First-principles data

MoSi2-type AlAu2, under biaxial strain of +0.5% in the (001) plane | HSE12 | density of states N(E) averaged over approximately EF ± 0.2 eV 0.202 states/eV per atom | average Fermi velocity 13.49 10⁵ m/s | ΔE vs. the undeformed cell 0.462 meV per atom | mean biaxial stress (tension positive) 0.888 GPa
Ba2Pt3 (#166) | hybrid DFT (HSE06) (remark: without LO-TO splitting) | highest-frequency Γ mode without LO–TO splitting 192 cm-1
B2C2Mg (#58), under +3.6% shear between [010] and [001] | DFT (r2SCAN) | mean NN distance 1.714 Å | distance from carbon to the closest atom in its first coordination shell 1.570 Å | distance from carbon to the furthest atom in its first coordination sphere 1.593 Å
In3Ni2 (Immm) | DFT (r2SCAN) | computed energy band gap 0.00 eV
F8LaSrY (#5) | DFT (r2SCAN) (remark: doubtful: the cell and its end members may not have kept one structure) | ΔE_mix vs. C2/m SrY2F8 and C2/m SrLa2F8 9.617 meV per atom
Ag3Se4Ta (#215) | TASK | hole conductivity effective mass (directional harmonic mean) 0.723 m0
ordered Sc0.2Al0.8N (#119) | DFT-PBEsol | polycrystalline shear modulus in the Voigt-Reuss-Hill approximation 80.82 GPa | VRH-averaged elastic modulus E 212.1 GPa | C11 358.6 GPa | C12 51.04 GPa | C13 152.8 GPa
AgIn3Sb2Te2 (#115), (001) in-plane biaxial strain of +3%, no out-of-plane cell relaxation | DFT (r2SCAN) | lowest optical-branch frequency at the BZ center (negative for an imaginary mode) 32.22 cm-1